Within hybrid DFT (HSE06), zircon-type VSmO4 (remark: 4f levels left out) is found to have a theoretical minimum vertical gap between the valence and conduction bands of 4.51 eV.
Within hybrid DFT (HSE06), triclinic lead zirconium osmium oxide (Pb15Zr16OsO48) (P1) is found to have a theoretical band gap of 2.1 eV.
Sc5Co2Ir (I4/mcm) was studied in DFT (r2SCAN), where its V/N equals 18 Å³ per atom.
Within r²SCAN+rVV10, orthorhombic Sc4SiS2 (Cmcm) is found to have a K0 of 97 GPa.
Within DFT-PBEsol, the (001) face of tetragonal InSb2Se (P4/mmm) is found to have an E_surf of 0.4 J/m^2.
AlTaCl8 (Cmcm) was studied in r²SCAN+rVV10, where its formation energy equals -1.7 eV/atom.
Within DFT (r2SCAN), Ta3Si2N (P4132) is found to have a formation energy of -0.5 eV/atom.
tetragonal magnesium mercury zinc telluride (Mg2HgZnTe4) (I-42m) was studied in DD-r²SCANH with spin-orbit coupling, where its theoretical band gap equals 1.9 eV.